potassium lithium zirconium telluride K2Li2ZrTe4 [C2], point defect Y_Zr, 1 of 4 replaced | GGA-PBEsol | substitution energy 0.1 eV